Calculated properties

Compound; Symmetry; Case; Method; Remark; Result
GdCuAl4Ge2; C2/m; -; HISS; -; net spin moment 0.88 μB per atom
(10-10) trigonal ordered Sn0.25Si0.25Ge0.5 surface; P-3m1; hydrogen-terminated film, 7.1 Å thick; DFT (PBEsol); -; computed band gap E_g 0.62 eV
(1 0 0) orthorhombic ordered Mg0.5Zn0.5Se surface; Pmn2_1; slab thickness = 4.1 Å; DFT (PBEsol); -; computed direct band gap 2.755 eV
monoclinic TiSi3C4; Cm; -; hybrid DFT (HSE06); -; E_f -0.20 eV atom⁻¹
(0 1 0) orthorhombic Ag5Pd6Mg surface; Cmmm; slab thickness = 6.0 Å; hybrid DFT (HSE06); doubtful; workfunction 4.86 eV
(10-10) hexagonal ZnTi6As2 surface; P-62m; slab thickness = 5.9 Å; SCAN+rVV10; -; density of states within about 0.2 eV of the Fermi energy 1.861 states/eV per atom
PdAu3Ag5Sn3; P3m1; -; hybrid DFT (HSE06); -; density of states within about 0.4 eV of the Fermi energy 0.290 states/eV per atom
scheelite-type CaMoO4; I41/a; Sc substituting for Ca, 1 in 8; r2SCAN+rVV10; -; "total spin magnetic moment of the cell 1 Bohr magnetons; largest single-site spin moment (m_max) 0.228 Bohr magnetons"
cubic RuTa3; Pm-3n; point defect N_i^{×}, 32-atom simulation cell; hybrid DFT (HSE06); -; density of states within about 0.4 eV of the Fermi energy 0.431 states/eV per atom
Y5Si3; P63/mcm; W substituting for Si, 1 in 12; r2SCAN+SOC; doubtful: it includes the strain energy of another functional's geometry; substitution energy E_sub 4.18 eV
Hf5CN4; I4/mmm; -; DFT (r2SCAN); doubtful; density of states within about 0.4 eV of the Fermi energy 0.248 states/eV per atom
monoclinic SnHgAg2SSe3; Cm; point defect Ga_Hg, sublattice concentration 1/4; rev-vdW-DF2; doubtful: it includes the strain energy of another functional's geometry; substitution energy E_sub -0.67 eV
monoclinic BiLaK2Se4; P2/m; -; LAK; doubtful; m_h* (harmonic average over directions) 0.975 m₀
Ti2Ag3; P4/nmm; (110) surface, 9.4 Å film; DFT (r2SCAN); -; workfunction 4.24 eV
A15 V3Ir; Pm-3n; -; PBEsol+DMFT; -; "maximum PM-phase persistent d-shell moment 0.138 Bohr magnetons; largest instantaneous d-shell moment m_inst 1.850 Bohr magnetons"
Y3Rh2Au3; P-62m; -; PET-OMAD-S (machine-learned potential); -; volume per atom 20.1 Å^3/atom
D88 Zr5Si3; -; point defect Pb_Si, with 16.7% lead; DFT (PBEsol); -; density of states within about 0.4 eV of the Fermi energy 0.554 states/eV per atom
MnAl5; P21/m; Sn substituting for Al (site 4 of 4), 1 in 30; DFT (r2SCAN); -; density of states within about 0.4 eV of the Fermi energy 0.454 states/eV per atom
FrYO2; P63/mmc; (11-20) surface, 3.5 Å film; r2SCAN+D3(BJ); -; E_vac − E_CBM 1.05 eV
IrGe4; Ccce; (001) surface, 11.4 Å film; vdW-DF3-opt1; doubtful: it includes the strain energy of another functional's geometry; surface energy σ 1.31 J/m²
Ca3Mg3In2Ga; P-62m; -; HSE12; -; computed band gap E_g 0.00 eV
orthorhombic Hg2CdSeTe2; Imm2; -; Stillinger-Weber (force field); without LO-TO splitting; highest Γ-point phonon frequency 228 cm-1
(1 0 0) orthorhombic In5Ir2Ba surface; Immm; slab thickness = 6.5 Å; DFT (PBEsol); -; surface energy σ 0.95 J/m²
(1 0 0) monoclinic Mo2Y2Ge2C surface; C2/m; slab thickness = 13.7 Å; hybrid DFT (HSE06); doubtful: it includes the strain energy of another functional's geometry; surface energy σ 2.44 J/m²
(1 1 0) orthorhombic AlGaNAs surface; P222_1; slab thickness = 7.1 Å; HSEsol; doubtful: this k-mesh is coarse for a metal; ionization potential 5.41 eV
orthorhombic SnVO4; Cmmm; -; vdW-DF2; -; "G_VRH 97.10 GPa; Young's modulus (Voigt–Reuss–Hill average) 247.5 GPa; largest single-site spin moment (m_max) 0.978 Bohr magnetons; VRH Poisson's ratio 0.275; v_L (polycrystal) 7.560 km/s; polycrystalline transverse sound velocity 4.215 km/s"
Cu2HgGeSe3Te; Cm; Si substituting for Ge, 1 in 4; hybrid DFT (HSE06); -; density of states within about 0.4 eV of the Fermi energy 0.021 states/eV per atom
(11-20) rhombohedral ordered Mg0.5Cd0.25Zn0.25Te surface; R3m; slab thickness = 11.2 Å; optB88-vdW; -; E_vac − E_CBM 3.62 eV
monoclinic Ta2Y2C3; C2/m; -; DFT (PBEsol); -; incompressibility 163 GPa
(1 0 1) tetragonal PtV surface; P4/mmm; slab thickness = 6.6 Å; PET-OMAD-S (machine-learned potential); -; surface energy σ 2.34 J/m²
Mg2Sc4SnSi3; Amm2; -; DFT (r2SCAN); -; mean separation ⟨d⟩ between silicon and its 9 closest neighbors 2.799 angstrom
Ru2Co2NiAl5; R-3m; -; DFT (r2SCAN); -; E_f -0.68 eV atom⁻¹